Simulation summary

At the HSE level, trigonal CdBa2S3 (space group P-3m1) shows a theoretical lowest direct bandgap of 3.023 eV. At the SOGGA11 level, hexagonal AlCo5 (space group P-62m) (at 8 GPa) shows a density of electronic states g(E) within roughly 0.2 eV on either side of the Fermi level of 1.380 states/eV per atom, a spin polarization near the Fermi level of -62.42 %, a max. atomic spin moment m_s of 1.390 Bohr magnetons, an E_MCA (positive: easy axis, negative: easy plane) of -0.009 meV/atom, a K_u of -0.136 MJ/m³ and an orbital part of the moment on the most strongly magnetic element of 0.073 Bohr magnetons. At the WC+SOC level, monoclinic Au3Cu3Pd2 (space group P2/m) shows a density of electronic states g(E) within roughly 0.2 eV on either side of the Fermi level of 0.441 states/eV per atom. At the r2SCAN+rVV10 level, VMo2NbO8 (space group P2/m) (remark: doubtful: it includes the strain energy of another functional's geometry) shows a ΔE_f of -2.37 eV atom⁻¹.